Calculated properties

Q: What does LAK on r2SCAN geometries give for an In atom (bonded to 5 O at 2.09 to 2.42 Å) in underdense amorphous InGaZnO$_4$ of density 5.53 g/cm³ (quenched structure 2, no defects) (remark: such values missed their lab check, which had only other elements; a learned potential made the glass)?
A: The ¹¹⁵In nuclear quadrupole coupling constant (C_Q) is -203 MHz.